[rev-vdW-DF2//r2SCAN+rVV10] 4H-SiC(0001)–H (one H per topmost Si) after Br substitution at 9.2 sites per nm², removal of one surface atom as SiBr(g), A = 0.98 nm² per surface cell (remark: not checked against measurements; a rebuilt layer, which a real surface needn't reach; an upper bound; on the hexagonally stacked one of this polytype's two terraces): removal energy at the easiest site found, with any ligands taken from the surface = 6.63 eV
[BEEF-vdW on rev-vdW-DF2 geometries] pristine Al(111), ordered monolayer of the phosphonic acid C10H6F17O3P (R-PO(OH)2 → RPO3* + H2, R = 1H,1H,2H,2H-perfluorodecyl) (remark: this kind of calculation missed its lab check): coverage Γ of lowest E per molecule (tested at 2.42, 2.9 and 3.63) = 2.90 molecules/nm²
[PBEsol ΔSCF on r2SCAN+rVV10 geometries] bare monoclinic ZrO2(-111), surface Zr atom (bonded to 6 O, and to Br of the adsorbate; 1.1 Å below the adsorbate-free surface's top heavy atom) beside intact adsorbed HBr, coverage 0.75 per nm² (remark: its lab check passed, but had no case like this; at best metastable, as a reacted form is lower; less sure for a transition metal in a compound): Zr 3d5/2 CLS relative to the substrate component = 0.17 eV
[rev-vdW-DF2//r2SCAN+rVV10] OH-terminated α-cristobalite SiO2(101), 4.9 single SiOH/nm², reaction O-SiHMe2* + O3 → O-SiMe2(OOOH)* (oxidant's insertion; following O-H* + SiH2Me2 → O-SiHMe2* + H2; the grafted Si is bonded to one O of the surface), lateral cell area of 1.63 nm² (remark: not checked against measurements; one determinant describes ozone poorly): forward reaction barrier from the adsorbed state = -0.01 eV, transition-state energy relative to the separated reactants = -0.31 eV, reverse reaction barrier = 3.17 eV, overall energy barrier (largest rise from any state to a later one) = 0.00 eV
[r2SCAN] amorphous oxide with a metal composition of In:Ga:Zn = 3:1:1, O atom (bonded to 1 In and 2 Ga; to 2 In and 2 Ga without the defect; 3.60 Å from the defect) at an O vacancy holding one H (charge +1; as H on metal; the missing O was bonded to 2 In and 2 Zn; nearest metals Zn at 1.7 Å, Zn at 1.8 Å, In at 2.5 Å, In at 2.7 Å and Zn at 3.6 Å) (remark: not checked against measurements; a learned potential made the glass; without the cell's charged background, about 0.2 eV higher per unit of positive charge; with the core hole its sign may differ): initial-state contribution to the O 1s binding energy shift from the average over O atoms in the defect-free film = 0.56 eV, change in the atom's initial-state O 1s binding energy on introducing the defect = 0.00 eV
[rev-vdW-DF2 on r2SCAN+rVV10 geometries] amorphous La2Hf2O7, reaction La-O + NH3 → La-NH2 + H-O of one molecule with one La-O bond, at one 2.43 Å bond picked for a low transition state, with the attacked La bonded to 5 O, and the leaving O to 1 Hf and 2 La at angles of 118° and 129° to the bond (remark: not checked against measurements; a learned potential made the glass; other bonds change too; the search is unsure in glasses with a metal): relative energy ΔE of the reactant complex (free gas + empty glass = 0) = 0.12 eV
[RPBE//r2SCAN+rVV10] otherwise Cl-covered Ge(001)-2×1, reaction GeCl2(g) → GeCl2* (addition to dangling bonds; the Ge atom bridges the two sites) at the two atoms of one dimer (bare Ge and bare Ge), 2.56 nm² cell (remark: not checked against measurements): ΔE_rxn from the separated reactants to the product = 0.08 eV
[r2SCAN on HSE06 geometries] w-AlN, W_Al, charge -1, spin 2, about Cs symmetry, nucleus: Al with 4 N at 1.85 to 1.90 Å, 3.17 Å from the atom with the most spin, mean of 2 alike (remark: sensitive to the k-mesh): N↑ − N↓ in the atom's Voronoi cell = 0.024 electrons
[r2SCAN] initially bare Cu(111), then modified (added O: 9.1 per nm²), recoil ejection of Cu from the surface, kick along the outward normal to the Cu atom, which has 6 Cu-Cu and 2 Cu-O bonds to the surface and lies 0.75 Å below the highest atom, 0.66 nm² cell at 0 K: mean length of its Cu–Cu bonds with the surface prior to the kick = 2.73 Å, mean length of its Cu-O bonds to the surface before the kick = 1.82 Å, q_Bader of the kicked Cu (before the kick) = 0.62 e, mean partial charge from Bader analysis on the copper attached to it before momentum transfer = 0.49 e, mean partial charge from Bader analysis on the oxygen attached to it before momentum transfer = -1.02 e
[r2SCAN] amorphous oxide with a metal composition of In:Ga:Zn = 1:4:1, O atom (bonded to 1 In and 2 Ga; 3.16 Å from the defect) at an O vacancy (charge 0; the missing O was bonded to 1 Ga and 2 Zn; nearest metals Zn at 1.5 Å, Ga at 1.7 Å, Zn at 1.9 Å, Ga at 3.2 Å and In at 3.6 Å) (remark: not checked against measurements; a learned potential made the glass; includes a lasting rearrangement of the glass; with the core hole its sign may differ): initial-state contribution to the O 1s binding energy shift from the average over O atoms in the defect-free film = -0.19 eV, change in the atom's initial-state O 1s binding energy on introducing the defect = 0.01 eV
[PBE0-D4//rev-vdW-DF2] solid C9H27B3N6 (SMILES CN(C)B1N(C)B(N(C)C)N(C)B(N(C)C)N1C), molecular crystal, space group P-1, Z = 2 in the primitive cell (remark: the same calculation in rev-vdW-DF2 missed its lab check on differences between like compounds; melting and decomposition are ignored): log10 of the vapor pressure in Pa at 25 °C = 1.2, log10 of the vapor pressure in Pa at 75 °C = 3.5, log10 of the vapor pressure in Pa at 125 °C = 5.2, log10 of the vapor pressure in Pa at 175 °C = 6.5, T_subl at p_sat = 1 Torr = 317 K
[a mean-field microkinetic model on r2SCAN+rVV10//rev-vdW-DF2 (worse than guessing on published processes)] thermal atomic layer deposition of Mo5Si3 from Mo(CO)6 followed by SiH3N(CH3)2 on the Si-terminated Mo5Si3(110) surface, doses: 10 Pa for 2 s then 100 Pa for 10 s, with 5 s purges (remark: this model missed its lab check; growth from the precursor alone may be false; the model has no sink for the precursor's carbon, so any that stays limits growth; saturation is unsure, as dense layers rebuild the surface; no growth of Mo5Si3, with solid C favoured; that may be false, as this functional puts deposition too far uphill): net Mo GPC at 100 °C = 0.00 atoms/nm², net Si GPC at 100 °C = 0.00 atoms/nm², net Mo GPC at 200 °C = 0.00 atoms/nm², net Si GPC at 200 °C = 0.00 atoms/nm², net Mo GPC at 300 °C = 0.00 atoms/nm², net Si GPC at 300 °C = 0.00 atoms/nm²
[r2SCAN] orthorhombic Ni2Si (Pnma, no. 62), P hopping between interstitial positions, in its equilibrium configuration P kicks out a host Si atom and occupies its site (remark: not checked against measurements; the lowest interstitial has a host atom off its site, which may take a high barrier to reach; in the undisturbed crystal it would dissolve less, bind to vacancies more strongly and perhaps move faster; the small cell strains the saddle, raising its energy; reaching this path from the most stable site may cost more): activation barrier for 3D migration neglecting zero-point vibrational energy = 1.02 eV, ZPE-corrected migration barrier for 3D diffusion = 1.01 eV
[r2SCAN] hexagonal VN (P-6m2, no. 187), vacancy-mediated Ta diffusion, replacing vanadium, with a vanadium-site vacancy as its partner (remark: this method missed its lab check): activation energy of diffusion at a fixed vacancy concentration = 2.50 eV
[HISS] wurtzite GaN, (As_N + N_i) complex, total magnetic moment 1 μB for q = +2 and 0 μB for q = +1 (remark: it has rearranged away from the named sites; one charge is never the lowest (negative U); the pair isn't bound at some charges; such values missed their lab check): vertical emission energy for radiative capture of an electron by the defect in charge state +2 = 1.93 eV, vertical excitation energy from the defect level to the CBM, initial charge state +1 = 3.27 eV, photon energy of vertical emission on hole capture at charge +1, if radiative = 0.79 eV, vertical absorption energy for exciting a valence band electron to the defect at charge +2 = 2.13 eV
[PBEsol on r2SCAN geometries] hexagonal Ta2AlC (P6_3/mmc, no. 194), Re_Al (remark: not checked against measurements): heat of solution of rhenium (references: bulk Re and bulk Al) = 1.34 eV
[HSE06] rock-salt MgO, (N_O + Ti_Mg) complex, lowest-energy structure taken separately for each charge (remark: the supercell may bias an open shell's anisotropy; not checked against measurements): lowest principal elastic dipole moment at charge -1 and E_F = E_v (positive sign: defect expands the lattice) = 7.5 eV, intermediate principal value of the force dipole tensor (elastic dipole, positive for dilation of the crystal) in the -1 charge state, E_F at the valence band top = 8.0 eV, elastic dipole tensor, max. principal value (q = -1, E_F at VBM, > 0 for expansion) = 9.7 eV
[r2SCAN+rVV10] P42/nmc-phase Hf0.5Zr0.5O2 with 1.56% O-site vacancies left uncompensated, epitaxially strained to the (111) plane of the polar phase at -2% biaxial strain, in its own lowest-energy orientation, single Hf16Zr16O63 SQS (remark: this method missed its lab check; the tetragonal cell is distorted, and is tetragonal only on average): energy relative to the polar orthorhombic Pca2_1 film = 27.6 meV per formula unit
[r2SCAN+rVV10 on rev-vdW-DF2 geometries] pristine TiN(100), ordered monolayer of the carboxylic acid C12H25NO2 (R-COOH → RCOO* + ½ H2, R = 11-aminoundecyl) (remark: this kind of calculation missed its lab check): coverage Γ of lowest E per molecule (tested at 3.2, 3.74 and 4.48) = 3.74 molecules/nm²
[HSE06] missing As atom near the Al2O3/In0.5Ga0.5As(001) interface, As-terminated on the In0.5Ga0.5As side, IF 1, upper As-terminated (001) In0.5Ga0.5As face against Al2O3, depth 3.8 Å in In0.5Ga0.5As, NN: 2 Ga, 2 In (remark: one site in one model; a metastable level; includes a wider rearrangement of the stack; not converged with the cell's size; this method missed its lab check): defect transition level above the valence band of In0.5Ga0.5As for charge 0 → -1, without lattice relaxation after the transition = 0.68 eV, relaxation energy after the vertical transition from charge 0 to -1 = 0.31 eV, defect transition level above the valence band of In0.5Ga0.5As for charge -1 → 0, without lattice relaxation after the transition = 0.10 eV, relaxation energy after the vertical transition from charge -1 to 0 = 0.27 eV, mass-weighted distortion ΔQ (0/-1) = 3.9 amu^½ Å
[r2SCAN] Ga-Zn-O in the amorphous phase (Ga:Zn at. ratio 1:5), Ga atom (bonded to 4 O and 1 H; to 4 O without the defect; 1.78 Å from the defect) at interstitial H (charge -1; as H on metal; nearest metals Zn at 1.7 Å, Ga at 1.8 Å, Zn at 2.2 Å, Zn at 3.0 Å and Zn at 3.1 Å) (remark: not checked against measurements; a learned potential made the glass; usually not the lowest form at this charge; without the cell's charged background, about 0.2 eV higher per unit of positive charge; with the core hole its sign may differ): initial-state contribution to the Ga 1s binding energy shift from the average over Ga atoms in the defect-free film = -0.06 eV, change in the atom's initial-state Ga 1s binding energy on introducing the defect = -0.09 eV
[a mean-field microkinetic model on optB88-vdW//rev-vdW-DF2 (worse than guessing on published processes)] two-step iridium thermal ALD on an Ir(211) substrate with an Ir(hfacac)(CO)2–H2 pulse sequence, doses: 10 Pa for 2 s then 100 Pa for 10 s, with 5 s purges, hfac: hexafluoroacetylacetonate (remark: this model missed its lab check; every site acts as a step edge in the model; the precursor already loosens a ligand as it lands; the model has no sink for the precursor's carbon, so any that stays limits growth; the window has gaps): lower bound of the atomic layer deposition temperature window, scanned over 50–400 °C = 150 °C
[PBEsol (partly with r2SCAN force constants) + T-matrix] rhombohedral ZnInGaO4 (R3m, no. 160), K_In, ordered model, q = -2 (remark: not checked against measurements; the defect's scattering is probably a little low; a charged defect's resonance can depend on the cell's size; the real, disordered material conducts heat much less well): lowest resonance frequency of phonon scattering from scattering phase shifts, sharp and broad resonances alike = 2.1 THz
[r2SCAN] zinc-blende InP (F-43m), Cd on In's site next to interstitial H, charge 0, atom: P with 1 H at 1.41 Å and 3 In at 2.57 Å, 1.4 Å from the defect: ground-state q_Bader(P) = -0.10 e, change in P Bader charge relative to the perfect crystal = 0.72 e
[r2SCAN+rVV10 with HSE06 band edges + a hydrogenic model with r2SCAN's band mass] tetragonal MgZnSe2 (P-4m2, no. 115), Al_Zn, chemically ordered alloy (remark: the host's gap may be too narrow; this method missed its lab check): (0/+) level relative to the valence band maximum = 2.90 eV, (0/+) level's depth below the conduction band minimum = 0.04 eV
[r2SCAN on r2SCAN+rVV10 geometries] pristine W(110), C atom (bonded to 3 H and C; one of 4 alike) of intact adsorbed Si(OEt)4, areal coverage of 0.88 per square nanometer (remark: partly dissociated, with a bond stretched by over 18%; at best metastable, as a reacted form is lower): ground-state partial charge on C from Bader analysis = 0.04 e, atoms-in-molecules (AIM) charge on C with the core vacancy present and its charge counted = -1.09 e, screening electrons gained by the adsorbate with the core hole (Bader count, which overstates charge transfer) = 0.45, max–min spread in initial-state C 1s chemical shifts among like atoms = 0.28 eV
[r2SCAN] amorphous In-Ga-Zn oxide (In:Ga:Zn = 2:1:1), O atom (bonded to 1 In, 1 Ga and 1 Zn; 3.07 Å from the defect) at an O vacancy (charge +2; the missing O was bonded to 1 In, 2 Ga and 1 Zn; nearest metals In at 1.9 Å, Ga at 2.2 Å, Zn at 2.2 Å, Ga at 2.3 Å and Zn at 2.9 Å) (remark: not checked against measurements; a learned potential made the glass; without the cell's charged background, about 0.2 eV higher per unit of positive charge; with the core hole its sign may differ): initial-state contribution to the O 1s binding energy shift from the average over O atoms in the defect-free film = 0.12 eV, change in the atom's initial-state O 1s binding energy on introducing the defect = 0.56 eV
[RPBE] Σ3 (111)[1-10] symmetric tilt CSL boundary in CsCl-type NiAl with Al substituted by Sn, 0.57 nm² per solute atom (remark: not checked against measurements): E_seg at the most stable segregation site, relative to a substitutional site in bulk NiAl (negative if bound) = -0.82 eV
[HSE06 on r2SCAN+rVV10 geometries] P42/nmc tetragonal Hf0.5Zr0.5O2, Tm on 6.25% of cation sites, compensating O vacancies on 1.56% of O sites, zero pressure, one Hf15Zr15Tm2O63 SQS (remark: not checked against measurements; 4f levels left out): calculated bandgap (counting any defect levels) = 5.8 eV
[LAK on r2SCAN geometries] AlP (space group F-43m) doped with 7.6×10²⁰ cm⁻³ Te occupying 3.12% of the P sublattice, neutral dopants in a periodic supercell, undoped r2SCAN lattice parameters, without SOC (remark: not checked against measurements; the Fermi level is uncertain): Fermi level relative to the conduction band minimum = 0.295 eV
[ωB97M-V/C-PCM//B3LYP-D4] aqueous-phase H2O2 oxidation of the Si(SiH3)F2-SiH3 cluster model of Si at its Si-Si bond, 2 additional explicit water molecules, 1 M etchant, stepwise oxidation (remark: this method missed its lab check): maximum Gibbs energy rise from the reactants or any minimum to a later transition state at 25 °C = 81.5 kJ/mol, lg(k/s⁻¹) per bond from Eyring theory at 25 °C and c(etchant) = 1 mol/L = -1.5
[HSE06] monoclinic HfO2 (P21/c), Ba on Hf's site next to Ti on Hf's site, charge -3, spin 1/2, about C1 symmetry: total spin population on the Ba atoms = 0.00 electrons, total spin population on the Hf atoms = 0.01 electrons, total spin population on the O atoms = 0.08 electrons, total spin population on the Ti atoms = 0.91 electrons